At the LDA level, the (0001) α-Ga2O3 surface (R-3c, No. 167) (t_film = 4.5 Å) shows an electron affinity of 4.2 eV. Experimentally, Ga2O3 (β) has an electron affinity of 4 eV (bulk).
According to LDA, a (10-10) surface slab of aluminum gallium nitride (Al5GaN6) (t_film ≈ 9 Å, surface ∥ parent {11-20}_hex) has an electron affinity of 3.3 eV.
According to GGA-PBE, the (110) surface of sodium sulfide (Na2S) (Fm-3m, No. 225) (t_film = 6.8 Å) has an electron affinity of 2.4 eV.
According to GGA-PBEsol, the (001) B1 SrO surface (t_film = 15.4 Å) has an electron affinity of 1.1 eV. In the lab, SrO (Fm-3m) shows an electron affinity of 1 eV.